Calculated properties

Task: estimate the r2SCAN result for tetragonal NiFe47Ge16 in No. 139.
Answer: shear elastic modulus 73 GPa and Young modulus 191 GPa